DFT results

Task: estimate the ωB97M-V//ωB97X-D3(BJ) result for gaseous PbCl (name: lead monochloride).
Answer: Pb 6p character of the orbital vacated on vertical ionization 89 %, Cl 3p character of the orbital vacated on vertical ionization 7 %, weight of the vertical-ionisation hole orbital outside the span of the occupied free-atom shells 5 % and root-mean-square radius of the orbital emptied on vertical ionisation 1.9 Å

Q: What does ωB97M-V//ωB97X-D3(BJ) give for gaseous PbMe (name: methyllead)?
A: The Pb 6p character of the orbital vacated on vertical ionization is 95 % and the root-mean-square radius of the orbital emptied on vertical ionisation is 1.9 Å.

Q: What does ωB97M-V//ωB97X-D3(BJ) give for gaseous PbH3 (name: lead trihydride)?
A: The Pb 6p character of the orbital vacated on vertical ionization is 66 %, the H 1s character of the orbital vacated on vertical ionization is 18 %, the Pb 6s character of the orbital vacated on vertical ionization is 12 % and the root-mean-square radius of the orbital emptied on vertical ionisation is 1.8 Å.

Task: estimate the ωB97M-V//ωB97X-D3(BJ) result for gaseous Pb(OH) (name: hydroxolead).
Answer: Pb 6p character of the orbital vacated on vertical ionization 93 %, weight of the vertical-ionisation hole orbital outside the span of the occupied free-atom shells 4 % and root-mean-square radius of the orbital emptied on vertical ionisation 1.9 Å